Simulation summary

## In4GaB3N8 [P3m1]
HSE06@PBE results
theoretical band gap: 1.13 eV

## ordered W0.25Mo0.75Se2 [P-6m2, No. 187]
HSE06@PBE results
theoretical band gap: 1.28 eV